Calculated properties

* hexagonal Na3Sb [P63/mmc], (0001) surface, 19.1 Å film: HSE06@PBE electron affinity (EA) 2.07 eV [measured: Na3Sb (P63/mmc): electron affinity 2.1 eV]
* orthorhombic GaIn2Sc2Y2N7 [Imm2, #44]: PBEsol (remark: doubtful: the cell and its end members may not have kept one structure) ΔE_mix vs. Imm2 Y2Sc2In3N7 and Imm2 Y2Sc2Ga3N7 18.90 meV atom⁻¹